A (100) slab of tetragonal ThPd$_2$Ge$_2$ in I4/mmm (6.4 Å slab) was studied in r²SCAN, where its computed band gap equals 0.0 eV.
A (11$\bar{2}$0) slab of rhombohedral PdNiF$_2$ in R$\bar{3}$m (7.1 Å slab) was studied in HSE, where its largest spin moment on one atom equals 1.772 μB.
A sulfur dopant on a chlorine site in monoclinic ZnN$_4$H$_8$Cl$_2$ in C2/m (substitution level 1/6) was studied in r2SCAN+D4, where its substitution energy equals 3.1 eV.
Within HSE, a (10$\bar{1}$0) slab of trigonal Pt$_3$Cu$_2$ in P$\bar{3}$m1 (9.4 Å slab) is found to have a work function of 4.9 eV.
Within GGA-PBEsol, a zinc dopant on a hafnium site in B1 HfN (substitution level 1/16) is found to have a lattice constant a of 4.483 Å, a mean distance from the doped site to its 6 nearest neighbours of 2.231 Å and a change in volume per atom of -0.470 %.
monoclinic ordered AlAs$_{0.6}$Sb$_{0.4}$ in Cm was studied in HSE, where its shortest distance between two atoms equals 2.461 Å.
A thin (110)-oriented layer of MgZrPd$_2$ (slab thickness of about 9 Å) was studied in GGA-PBEsol, where its work function equals 4.0 eV.
The (111) surface of Cu3Si in Pm-3m (10.4 Å film) was studied in r²SCAN, where its mean distance to the nearest neighbour equals 2.509 Å, its distance between the film's outermost nuclei equals 8.427 Å and its shortest distance between two atoms equals 2.475 Å.
rhombohedral NaLiMgCoF$_6$ in R3 was studied in CAM-B3LYP, where its transverse speed of sound in a polycrystal equals 3.355 km/s and its elastic Debye temperature equals 501.9 K.
Within r²SCAN, a silicon dopant on an arsenic site (site 3 of 6) in trigonal GaBAs$_2$ in P3m1 (substitution level 1/24) is found to have a computed gap between filled and empty levels of 0.000 eV.
monoclinic Cu$_2$GaBS$_4$ in C2 was studied in GGA-PBEsol (remark: doubtful: it relaxed to a cell whose proportions differ from the given one's by over 8%), where its volume equals 16 Å³/atom.
Within rVV10, mitrofanovite Pt3Te4 in R-3m is found to have a density of states within about 0.4 eV of the Fermi level of 0.383 states/eV per atom.
Within r2SCAN+D3(BJ), a sulfur dopant on a tellurium site (site 1 of 3) in monoclinic HfTe$_3$ in P2$_1$/m (substitution level 1/24) is found to have a density of states within about 0.4 eV of the Fermi level of 0.258 states/eV per atom.
A neutral C vacancy in Y2Sc2CSb2 in I4/mmm (35-atom cell) was studied in GGA-PBEsol, where its density of states within about 0.4 eV of the Fermi level equals 0.800 states/eV per atom.
Within HSE, a neutral S vacancy in Ti6CoS2 in P31m (27-atom cell) is found to have a density of states within about 0.4 eV of the Fermi level of 0.616 states/eV per atom.
Within rVV10, a two-dimensional structure of hexagonal ordered GaTe$_{0.5}$S$_{0.5}$ in P6$_3$mc (2-layer stack) (remark: doubtful) is found to have an ionization energy of 4.5 eV.
Within r2SCAN+rVV10, a (10$\bar{1}$0) slab of trigonal Sn$_2$NiF$_6$ in P$\bar{3}$ (20.3 Å slab) is found to have a net moment of 0.2 μB/atom.
Within HSE, monoclinic Al$_8$N$_4$As$_3$P in Cm (remark: doubtful: it includes the strain energy of another functional's geometry) is found to have an energy of mixing from Al2NP and Al2NAs in the Pmn21 structure of 2.471 meV/atom.
The (11-20) surface of PdNiF6 in R-3 (12.3 Å film) was studied in GGA-PBEsol, where its electron affinity equals 8.0 eV.
Within HSE, a (11$\bar{2}$0) slab of hexagonal TiTaAlN in P$\bar{6}$m2 (6.0 Å slab) is found to have a density of states within about 0.2 eV of the Fermi level of 0.425 states/eV per atom.
Within GGA-PBEsol, a (001) slab of orthorhombic RbInPo in Cmcm (8.3 Å slab) is found to have an ionization energy of 3.6 eV.
A two-dimensional structure of orthorhombic Sn$_3$ZnO$_4$ in Amm2 (3-layer stack) was studied in rVV10 (remark: doubtful), where its electron affinity equals 3.1 eV.
Within r2SCAN+rVV10, a (110) slab of orthorhombic Ca$_2$CdSb$_2$ in Pnma (7.7 Å slab) (remark: doubtful: it includes the strain energy of another functional's geometry) is found to have a surface energy of 0.9 J/m2.
Within revTPSS, monoclinic Ti$_3$Te$_2$Se$_2$ in Pm is found to have a density of states within about 0.4 eV of the Fermi level of 0.653 states/eV per atom.
Within DFT-LDA, a (001) slab of monoclinic SrY$_2$F$_8$ in C2 (5.1 Å slab) is found to have an ionization energy of 8.6 eV.
Within r²SCAN, In2Ga3BAs6 in Pm is found to have a density of 5.425 g/cm³, a mean distance to the nearest neighbour of 2.359 Å, a lattice constant a of 6.964 Å, a lattice constant b of 4.011 Å, a lattice constant c of 9.852 Å and a β of the conventional cell of 90.12 °.
A (100) slab of C11b MoGe$_2$ (8.2 Å slab) was studied in HSE (remark: doubtful: it includes the strain energy of another functional's geometry), where its surface energy equals 2.3 J/m2.
A (11$\bar{2}$0) slab of trigonal RuIrPd in P3m1 (4.1 Å slab) was studied in GGA-PBEsol, where its surface energy equals 2.9 J/m2.
Within MACE-MPA-0 (machine-learned potential), orthorhombic Ag$_2$GeO$_3$ in Cmc2$_1$ is found to have an energy of formation of -1.0 eV/atom.
trigonal ZrNiCuAl in P$\bar{3}$m1 was studied in HISS, where its density of states within about 0.4 eV of the Fermi level equals 0.370 states/eV per atom.
Within r2SCAN-L, orthorhombic NbNiGe in Pnma is found to have a computed band gap of 0.0 eV.
Within MACE-MPA-0 (machine-learned potential), BaSrCrNbO6 in F-43m (remark: not the ground state) is found to have a bulk modulus of 158 GPa.